We ran r²SCAN on a nanosheet of CrI2Cl (remark: doubtful: it includes the strain energy of another functional's geometry) and found that its energy of mixing from CrCl3 and CrI3 as such sheets is 19.54 meV/atom.